Computed values

* Mn2FePtNi2 (P4mm), (110) surface, 3.8 Å film: DFT-PBEsol density of states within about 0.2 eV of the Fermi level 0.807 states/eV per atom, spin polarisation near the Fermi level -37.57 %, largest spin moment on one atom 3.808 μB
* orthorhombic Al$_{2}$Cd$_{5}$Pt$_{8}$Zn (Amm2, no. 38): DFT (LDA) (remark: doubtful: it includes the strain energy of another functional's geometry) energy of mixing from Pt4Zn3Al and Pt4Cd3Al in the I4/mmm structure 27.08 meV/atom
* tetragonal CaCuMg (P4/nmm, no. 129): PET-MAD-S 1.6 (machine-learned potential) elastic constant C44 29.12 GPa, Poisson's ratio (Hill average) 0.269
* monoclinic CGa$_{2}$Mn$_{2}$Sc$_{2}$ (C2/m, no. 12), (100) facet, d$_{slab}$ = 4.3 Å: DFT-r2SCAN (remark: doubtful: the reference from which the result counts may be unsound) surface energy 1.46 J/m²
* trigonal Cu$_{2}$MgO$_{6}$Zn$_{3}$ (P31m, no. 157): DFT-PBEsol calculated band gap 0.00 eV
* Al2AsSb (Amm2), (110) surface, 7.7 Å film: N12-SX (remark: doubtful: it includes the strain energy of another functional's geometry) surface energy 0.35 J/m²
* orthorhombic Al$_{5}$BaZn$_{2}$ (Immm, no. 71), (100) facet, d$_{slab}$ = 10.6 Å: PET-MAD-S 1.6 (machine-learned potential) surface energy 0.70 J/m²
* bcc Fe (Im$\bar{3}$m, no. 229): DFT-PBEsol density of states within about 0.4 eV of the Fermi level 0.915 states/eV per atom, spin polarisation near the Fermi level 36.50 %, largest spin moment on one atom 2.187 μB; vs measured: ordered moment 2.18 μB (for Fe, net of 3d and 4s parts, neutron diffraction)
* Zr5NbC6 (C2/m), N substituting for C (site 2 of 2), 1 in 18: N12 density of states within about 0.4 eV of the Fermi level 0.237 states/eV per atom
* Fr2PdBr6 (Fm-3m), (111) surface, 12.4 Å film: DFT-PBEsol ionization energy 6.03 eV
* BaBi2O4 (C2/m), sheet, 2 layers: HSE06+D3(BJ) calculated band gap 3.83 eV
* tetragonal Co$_{3}$Ta (I4/mmm, no. 139), (100) facet, d$_{slab}$ = 9.0 Å: HSE12s density of states within about 0.2 eV of the Fermi level 0.377 states/eV per atom, spin polarisation near the Fermi level 26.47 %, largest spin moment on one atom 2.179 μB
* orthorhombic Cd$_{3}$MgS$_{2}$Se$_{2}$ (Amm2, no. 38), neutral S vacancy (V$_\text{S}$) (next to 4 Cd), 32-atom cell, chemical potentials of the pure elements: PET-OMAD-S (machine-learned potential) formation energy 2.55 eV
* CrAl2, (001) film, about 12 Å thick, with Mg for the outermost Al: DFT-HSE06 (remark: doubtful) work function 3.94 eV
* hexagonal CuNiSr$_{2}$ (P6$_{3}$/mmc, no. 194), (10$\bar{1}$0) facet, d$_{slab}$ = 7.2 Å: DFT-HSE06 (remark: doubtful) density of states within about 0.2 eV of the Fermi level 0.710 states/eV per atom
* monoclinic GaIn$_{2}$Se$_{3}$ (C2/m, no. 12): PBEsol+D3(BJ) calculated widest gap near the Fermi level 1.001 eV, calculated gap between filled and empty levels 1.001 eV
* cubic FeIr$_{7}$ (Fm$\bar{3}$m, no. 225), neutral interstitial H atom (H$_\text{i}$), 32-atom supercell, Ir-rich conditions: DFT-HSE06 (remark: doubtful: it includes the strain energy of another functional's geometry) formation energy 0.89 eV
* orthorhombic BaSrNiO4 (#63): DFT-HSE06 largest spin moment on one atom 0.046 μB
* S$_{2}$SnZn, Zn-site Cu (Cu$_\text{Zn}$) in a sheet, 1 out of 8: r²SCAN+D3(BJ)-ATM (remark: doubtful) ionization energy 5.98 eV
* monoclinic Ni$_{7}$Si$_{3}$ (C2/m, no. 12), (100) facet, d$_{slab}$ = 17.9 Å: DFT-PBEsol density of states within about 0.2 eV of the Fermi level 0.496 states/eV per atom
* orthorhombic ordered MoS$_{0.5}$Se$_{1.5}$ (Pmm2, no. 25), neutral Mo vacancy (V$_\text{Mo}$) (site 4 of 4), 48 atoms/cell: HLE17 calculated widest gap near the Fermi level 0.312 eV, calculated gap between filled and empty levels 0.312 eV
* tetragonal Cs$_{3}$IrO$_{4}$ (I4/mmm, no. 139): DFT-PBEsol largest spin moment on one atom 0.745 μB
* Nb5Ru (P4/mmm), (110) surface, 6.8 Å film: HISS calculated band gap 0.00 eV
* monoclinic Pt$_{3}$Sn$_{4}$ (C2/m, no. 12), (001) facet, d$_{slab}$ = 5.4 Å: PET-OMat-S (machine-learned potential) surface energy 0.65 J/m²
* monoclinic Fe$_{10}$Si$_{2}$Zr (C2/m, no. 12), neutral Si vacancy (V$_\text{Si}$), 26-atom cell, chemical potentials of the pure elements: PET-OMat-S (machine-learned potential) formation energy 3.12 eV
* orthorhombic ordered Mg$_{0.5}$Cd$_{0.5}$S (Pna2$_{1}$, no. 33), (100) facet, d$_{slab}$ = 7.1 Å: DFT-HSE06 surface energy 0.45 J/m²
* trigonal Au$_{2}$MgSrZn$_{2}$ (P$\bar{3}$m1, no. 164): DFT-r2SCAN lattice constant a 4.495 Å, lattice constant c 7.224 Å, density 8.364 g/cm³, mean distance to the nearest neighbour 2.785 Å, shortest distance between two atoms 2.596 Å
* orthorhombic As$_{5}$Ga$_{7}$Sb$_{2}$ (Imm2, no. 44), neutral As vacancy (V$_\text{As}$) (site 1 of 3), 28-atom cell, chemical potentials of the pure elements: DFT (LDA) (remark: doubtful: it includes the strain energy of another functional's geometry) formation energy 3.11 eV
* tetragonal PdTaZn$_{2}$ (P4/mmm, no. 123), (110) facet, d$_{slab}$ = 10.1 Å: HSE12 work function 4.47 eV
* Sr3ZnN (R-3m), Ni substituting for Zn, 1 in 7: HSEsol density of states within about 0.4 eV of the Fermi level 0.537 states/eV per atom
* tetragonal Bi$_{5}$Ca$_{8}$S (I$\bar{4}$, no. 82), Bi-site In (In$_\text{Bi}$) (site 1 of 2), 1 out of 10: DFT (LDA) density of states within about 0.4 eV of the Fermi level 0.294 states/eV per atom
* monoclinic CdHg$_{3}$Se$_{2}$Te$_{2}$ (Cm, no. 8): DFT-r2SCAN lattice constant a 7.813 Å, lattice constant b 4.512 Å, lattice constant c 14.94 Å, density 7.218 g/cm³, mean distance to the nearest neighbour 2.722 Å, mean distance from Se to its 4 nearest neighbours 2.710 Å